formula  symmetry  case  method  remark  result
β-silicon carbide  -  Rh at the Si position (Rh_Si), M_tot = 1 μ_B at q = 0, M_tot = 2 μ_B at q = -1  HISS  this method missed its lab check  transition level above valence band (0/-1) 2.42 eV; transition level below conduction band (0/-1) 0.33 eV
interstitial Ni in amorphous SiBCN containing 8% H  -  averaged over cells with only the lowest-energy site of each counted  r²SCAN  not checked against measurements; the glass is a bond-switching model; the guest binds to a flaw of the glass in some cells; charge or spin leaves the guest in some cells; an electronic state is unsure  transition level above valence band (+2/+1) 0.85 eV
2H-aluminum nitride  -  Hf at the Al position adjacent to Sc at the Al position (Hf_Al–Sc_Al), global-minimum configuration found for each charge state  r²SCAN  its two charges lie on unlike sites or axes; not checked against measurements  transition level above valence band (+1/0) 3.83 eV; pressure coefficient of the transition level's height above the valence band (+1/0) 11 meV/GPa; pressure coefficient of the transition level's depth below the conduction band (+1/0) 31 meV/GPa
diamond cubic Si  Fd-3m  Se on Si's site next to Sn on Si's site, net spin 1 μB at charge +1 and 0 μB at charge 0  HISS  this method missed its lab check  transition level above valence band (+1/0) 1.23 eV; transition level below conduction band (+1/0) 0.19 eV
monoclinic zirconia  No. 14  Pd at the Zr position (Pd_Zr), total spin moment of 2 μB in the +2 charge state and 1 μB in the +1 charge state, with a metastable structure in the +1 charge state  DD-r2SCAN  the same atoms are lower as another defect; the host itself traps this carrier about as well  transition level above valence band (+2/+1) 0.84 eV; transition level below conduction band (+2/+1) 5.17 eV
rhombohedral lanthanum aluminate  No. 167  vacancy on the Al sublattice (V_Al), M_tot = 3 μ_B at q = +2, M_tot = 2 μ_B at q = +1  r²SCAN  the same atoms are lower as another defect; the spin is unsure; this method missed its lab check  transition level above valence band (+2/+1) 0.00 eV; transition level below conduction band (+2/+1) 4.39 eV
Pb2ZrTiO6  R3m  Au on Ti's site  G0W0@r2SCAN + r2SCAN relaxation energies  spin-orbit coupling matters here, and is left out; less sure for a partly filled d or f shell; the host's gap is unsure; not converged with the cell's size; not checked against measurements  transition level above valence band (-1/-3) 1.58 eV
α-alumina  -  Cl at the O position adjacent to Ga at the Al position (Cl_O–Ga_Al), global-minimum configuration found for each charge state  HSE06  not checked against measurements  transition level above valence band (+2/+1) 0.03 eV; pressure coefficient of the transition level's height above the valence band (+2/+1) -16 meV/GPa; pressure coefficient of the transition level's depth below the conduction band (+2/+1) 68 meV/GPa
hafnon (hafnium silicate)  -  Si-on-Hf antisite defect adjacent to Ti at the Hf position (Si_Hf–Ti_Hf), global-minimum configuration found for each charge state  DD-r2SCAN  not checked against measurements  transition level above valence band (+1/0) 1.53 eV; pressure coefficient of the transition level's height above the valence band (+1/0) 11 meV/GPa; pressure coefficient of the transition level's depth below the conduction band (+1/0) 13 meV/GPa
bixbyite indium oxide  -  N at the O position adjacent to Si at the In position (N_O–Si_In), global-minimum configuration found for each charge state  r²SCAN  not checked against measurements  transition level above valence band (+4/+3) 0.33 eV; pressure coefficient of the transition level's height above the valence band (+4/+3) -64 meV/GPa; pressure coefficient of the transition level's depth below the conduction band (+4/+3) 97 meV/GPa
rhombohedral YOF  R-3m  Bi on Y's site  HSE06  spin-orbit coupling matters here, and is left out; a charge may not be stable; the carriers may be the host's own; the host's gap may be too narrow  transition level above valence band (+2/+1) 1.13 eV; transition level below conduction band (+2/+1) 5.51 eV
HfO2 (hafnium oxide)  No. 29  Sc at the Hf position adjacent to a vacancy on the O sublattice (Sc_Hf–V_O), global-minimum configuration found for each charge state  r²SCAN  its two charges lie on unlike sites or axes; not checked against measurements  transition level above valence band (0/-1) 3.55 eV; pressure coefficient of the transition level's height above the valence band (0/-1) -6 meV/GPa; pressure coefficient of the transition level's depth below the conduction band (0/-1) 17 meV/GPa
zinc blende indium phosphide  -  Ru at the In position (Ru_In), M_tot = 0 μ_B at q = +1, M_tot = 1 μ_B at q = 0  HISS  this method missed its lab check  transition level above valence band (+1/0) 0.86 eV; transition level below conduction band (+1/0) 0.87 eV
InAl3P4  No. 215  Sr at the In position (Sr_In), alloy with ordered site occupancies  HSE06  a charge may not be stable; the host's gap may be too narrow; not checked against measurements  transition level above valence band (+3/+2) 0.01 eV; transition level below conduction band (+3/+2) 2.39 eV; transition level above valence band (+2/0) 0.28 eV; transition level below conduction band (+2/0) 2.12 eV
HfZrO4 (HZO)  No. 65  P at the O position (P_O), Wyckoff site 4g with 1 Hf and 2 Zr neighbors at an average distance of 2.10 Å  r2SCAN with HSE06 band edges  an unsure finite-size correction; the host's gap may be too narrow; this method missed its lab check  transition level above valence band (+7/+5) 2.09 eV; transition level below conduction band (+7/+5) 3.21 eV
ordered inverse spinel zinc orthostannate  No. 91  Pd at an interstitial site (Pd_i)  DD-RSH-CAM  a lower state may be missing; less sure for a partly filled d or f shell; the host's gap may be too wide; this method missed its lab check  transition level above valence band (+4/+3) 1.41 eV; transition level below conduction band (+4/+3) 3.37 eV; transition level above valence band (+3/+2) 1.88 eV; transition level below conduction band (+3/+2) 2.90 eV; transition level above valence band (+2/+1) 3.30 eV; transition level below conduction band (+2/+1) 1.48 eV